DFT results

Formula & Space group & Theory & net magnetization [μB per atom] \\
\hline
ZnSi2N2 & Pbca, orthorhombic & r2SCAN meta-GGA & 0.00 \\
NaTl3Ag2Mg2Hg2S10 & C222, orthorhombic & r2SCAN meta-GGA & 0.00 \\